gaseous Ru(PH3)⁻, doublet, anion of: (phosphine)ruthenium by B2GP-PLYP-D3(BJ)//ωB97X-D3(BJ) (remark: a ground state's spin is unsure) → E_elec(S = 3/2) − E_elec(S = 1/2) 0.12 eV
slab model of the orthorhombic Pca21 ZrO2 (011) surface (free-standing, 8 cation layers), c as the polar axis, uptake of 1 H2O per surface in a 38 Å² cell by r²SCAN+rVV10 (remark: not checked against measurements; it may have no barrier to the lower form; only metastable) → average metal–oxygen bond distance for O bonded to 3 cations at the positively poled surface 2.12 Å, average net atomic charge (Bader) of oxygen with 3 cation neighbors at the polarization's positive face -1.31 e, average bond length of OH coordinated to 1 cation on the positively polarized surface 2.03 Å, mean net charge from Bader analysis of OH with 1 cation neighbour on the polarisation's positive face -0.68 e, mean bond length ⟨d⟩ between OH and its 2 cation neighbours on the face with positive bound charge 2.20 Å, Bader charge averaged over OH species bonded to 2 cations at the surface with positive bound charge -0.72 e
CHCHCO* + O* → CCHCO* + OH* step on the (0001) surface of Ru by harmonic transition-state theory on rev-vdW-DF2 (remark: this method missed its lab check on barriers) → lg(k_f/s⁻¹) at 200 °C, site-normalised, unit coverages -1.9, lg(k_f/s⁻¹) at 300 °C, site-normalised, unit coverages 0.8, lg(k_f/s⁻¹) at 400 °C, site-normalised, unit coverages 2.7, log10 of the reverse rate constant in s⁻¹ at 300 °C, per site at unit coverages 5.0
vanadium on W's site in free-standing monolayer WS2 (2H) under 2% biaxial tension by dielectric-dependent range-separated hybrid r²SCAN → favoured charge state q for E_F in the middle of the gap -1 e, most positive stable charge state 0.00 e, lowest accessible stable charge state q -1 e
NH3 adlayer on Al-terminated RuAl(100), A = 1.07 nm² by rev-vdW-DF2 → Φ at 0.9 adsorbates per nm² 2.62 eV, layer-averaged Bader charge of the adsorbates at a surface density of 0.9 nm⁻² -0.08 e, Φ at 3.7 adsorbates per nm² 2.39 eV, layer-averaged Bader charge of the adsorbates at a surface density of 3.7 nm⁻² -0.21 e
the reaction SiHCl3* → SiCl3* + H* on Si-terminated C49-TiSi2(021) (axes a < c < b) by r²SCAN+rVV10//rev-vdW-DF2 (remark: not checked against measurements) → reaction energy with each species adsorbed separately -1.02 eV
amorphous Al2O3 with 7.2 OH per nm², reaction O-H* + MoO2Cl2 → O-MoO2Cl* + HCl at a full inhibitor layer of butylamine (bound by BuNH2 + OH* → C4H10N* + H2O; 3.6 per nm²), 1.11 nm² cell by ωB97M-V//r²SCAN+rVV10 (remark: not checked against measurements; one patch of a glass that a learned potential made; the slab has a lower form) → ΔE_rxn (separated reactants → adsorbed products) -0.48 eV
gas-phase dissociative electron attachment e⁻ + As(vinyl) → As + C2H3⁻ by r²SCAN-D4//ωB97X-D3(BJ) (remark: not checked against measurements) → thermodynamic energy threshold E_thr at 0 K 2.40 eV
near-interface V_N in a SiO2/Si3N4 stack, 3-coordinated site (all Si) in amorphous Si3N4, 2.4 Å away from interface 2 by TASK (remark: one site in one model; the same calculation in HSE06 missed its lab check) → defect level (+1/0) above E_V of a-Si3N4 1.97 eV, defect level (0/-1) above E_V of a-Si3N4 2.39 eV
gaseous TiCpBr2⁻, triplet, anion of: dibromo(cyclopentadienyl)titanium by ωB97X-D3(BJ) → min. Ti-C distance (centre to ligand) 2.338 Å, longest center-to-ligand Ti–C distance 2.397 Å, central atom–ligand distance d(Ti–Br) 2.535 Å, Br–Ti–Br valence angle 110 degrees, angle between the Ti–Br bond and the Ti–Cp centroid vector 125 degrees
clean W(110) surface, reaction HfCl4 → HfCl3* + Cl* at a full inhibitor layer of hexanethiol (bound by HexSH → C6H13S* + ½ H2; 6.1 per nm²), less one molecule per cell,, 1.48 nm² supercell, gas pressure 10 Pa by transition-state theory on optB88-vdW//r²SCAN+rVV10 (remark: not checked against measurements; from a constrained structure, not a true saddle; the inhibitors move aside, over an unknown barrier; the reference layer relaxed to a lower form; the top may be a constrained point on the way into the layer; with estimated vibrations) → log₁₀ of the net reaction rate per surface site (s⁻¹) at 150 °C, side reactions ignored -14.3, log₁₀ of the net reaction rate per surface site (s⁻¹) at 250 °C, side reactions ignored -11.6, log₁₀ of the net reaction rate per surface site (s⁻¹) at 350 °C, side reactions ignored -10.3
aqueous Si-Cl bond hydrolysis in the halogen-etched Si model cluster SiH(SiH3)2-Cl, +3 explicit H2O, pure H2O, direct, no adduct, not the lowest path found by LC-ωPBE-D3(BJ)/SMD//B3LYP-D4 (remark: this method missed its lab check) → maximum Gibbs energy rise from the reactants or any minimum to a later transition state at 25 °C 34.5 kJ/mol
isolated slab of 6 cation layers cleaved from bulk rutile TiO2 (P42/mnm) along the (100) plane, 2×2 cell, with 3 × (O replaced by 2 F) on each face per 54 Å² cell by one-shot HSE06 on r²SCAN+rVV10 orbitals and geometries (remark: not checked against measurements) → surface energy (mean of both faces, relative to the crystal and free HF and H2O at 0 K) -0.42 J m⁻², E_sub per substitution of 2 F for one O on the pristine slab, using HF and producing H2O (negative when energetically favoured) -1.319 eV, ionization energy shift with respect to the bare film (referenced to the bulk band edge, average of both faces) 0.78 eV
Si(111), with one H on each top Si atom, etch step (*Si)SiH2Cl + H(g) → *Si• + SiH3Cl(g) (H• breaking the last Si-Si back bond), 1.15 nm² cell by HSE06-D3(BJ)//r²SCAN+rVV10 (remark: this method missed its lab check on barriers; no saddle was found; semilocal DFT tends to lower or remove radicals' barriers) → overall activation energy with desorption included, taken as the largest climb from any state to a later one 0.38 eV
clean Ge(001)-(2×1) surface, reaction PH3(g) → PH2* + H* (dissociative adsorption) at the two atoms of one dimer (bare Ge and bare Ge), surface supercell of 2.56 nm² by transition-state theory on r²SCAN+rVV10 (remark: this method missed its lab check on barriers) → lg(r/s⁻¹) per free surface site, gas → TS, 1 Torr, 300 °C 3.6, lg(r/s⁻¹) per free surface site, gas → TS, 1 Torr, 400 °C 3.4, lg(r/s⁻¹) per free surface site, gas → TS, 1 Torr, 500 °C 3.3, common logarithm of the rate constant in s⁻¹ for the adsorbed reactant to cross the barrier at 300 °C 5.5, common logarithm of the rate constant in s⁻¹ for the adsorbed reactant to cross the barrier at 400 °C 6.5, common logarithm of the rate constant in s⁻¹ for the adsorbed reactant to cross the barrier at 500 °C 7.2
dissociative attachment of a free electron to WSF3 (gas phase, products WF3⁻ and S) by CCSD(T)//ωB97X-D3(BJ) (remark: not checked against measurements; some of this molecule's thresholds have a large triples correction) → thermodynamic energy threshold E_thr at 0 K 3.60 eV